{"compound": "Cs2HfClBr5", "space_group": "I4mm", "method": "OFR2", "calculated E_gap [eV]": 3.33}
{"compound": "Fe5Ni6Al", "space_group": "Immm", "system": "+1.5% uniaxial strain along [001]", "method": "hybrid DFT (HSE06)", "calculated E_gap [eV]": 0.00}
{"compound": "CoHf2In", "space_group": "P4/mmm", "system": "FM", "method": "hybrid DFT (HSE06)", "calculated E_gap [eV]": 0.00}
{"compound": "Ag2MgSeSiTe3", "space_group": "Cm", "method": "revPBE0", "calculated E_gap [eV]": 2.10}
{"compound": "CaNi2O3", "space_group": "Immm", "method": "DFT (r2SCAN)", "calculated E_gap [eV]": 1.14}
{"compound": "AlMo8", "space_group": "I4/mmm", "method": "PBEsol+DMFT", "calculated E_gap [eV]": 0.00}
{"compound": "Pb4GeS2Se3", "space_group": "R3m", "system": "on the lattice of Pb4SnS2Se3", "method": "DFT (r2SCAN)", "calculated E_gap [eV]": 0.80}
{"compound": "MgPt5Sn", "space_group": "P4/mmm", "method": "HISS", "calculated E_gap [eV]": 0.00}
{"compound": "AlGe3Ni4Y2", "space_group": "P-4m2", "method": "hybrid DFT (HSE06)", "calculated E_gap [eV]": 0.00}
{"compound": "Ba2CdO6Se", "space_group": "Fm-3m", "system": "using the Ba2MgSeO6 cell parameters", "method": "hybrid DFT (HSE06)", "calculated E_gap [eV]": 2.30}
{"compound": "CNNaO", "space_group": "R3m", "method": "mBJ", "calculated E_gap [eV]": 7.71}
{"compound": "C4O2S4", "space_group": "P21/c", "method": "B3LYP", "calculated E_gap [eV]": 3.96}
{"compound": "NV6Zn2", "space_group": "P4/mmm", "method": "DFT (r2SCAN)", "calculated E_gap [eV]": 0.00}
{"compound": "GaHgVZn", "space_group": "Pmmm", "method": "r2SCAN+rVV10", "calculated E_gap [eV]": 0.00}
{"compound": "H2InCl5", "space_group": "P1", "system": "on the lattice of H2GaCl5", "method": "DFT (r2SCAN)", "calculated E_gap [eV]": 4.17}
{"compound": "AsOFCl2", "space_group": "P21/c", "system": "at 2 GPa", "method": "HSE06+D3", "calculated E_gap [eV]": 4.93}
{"compound": "Au2GaLaO4", "space_group": "C2/m", "method": "optPBE-vdW", "calculated E_gap [eV]": 0.97}
{"compound": "Ta2Cr3C2N3", "space_group": "P3m1", "method": "WC", "calculated E_gap [eV]": 0.00}
{"compound": "fluorite-type O2Si", "method": "ωB97X", "calculated E_gap [eV]": 8.99, "observed": "O2Si (amorphous): band gap 9.1 eV"}
{"compound": "NiRh8", "space_group": "I4/mmm", "system": "external pressure of 4 GPa", "method": "DFT-PBEsol", "calculated E_gap [eV]": 0.00}
{"compound": "Al8Ir", "space_group": "I4/mmm", "method": "HISS", "calculated E_gap [eV]": 0.00}
{"compound": "AuCu3S2", "space_group": "R32", "system": "uniaxial strain ∥ [0001]: +4.5%, transverse dimensions constant", "method": "hybrid DFT (HSE06)", "calculated E_gap [eV]": 1.86}
{"compound": "GeSb4S7", "space_group": "P-3m1", "system": "+1.5% biaxial strain in the (0001) plane, other dimensions held", "method": "hybrid DFT (HSE06)", "calculated E_gap [eV]": 0.81}
{"compound": "MgO6Si2Sn", "space_group": "R-3", "system": "ordering with R3 symmetry, 75% of pairs unlike", "method": "TASK", "calculated E_gap [eV]": 4.02}